Calculations on the reactant-side complex (gas-phase insertion, SnCl2 + SiCl2 → Sn(SiCl3)Cl) (singlet state) with r2SCAN-D4//ωB97X-D3(BJ) (remark: not checked against measurements) yield a ΔH(298 K) relative to separated reactants of -73.6 kJ/mol.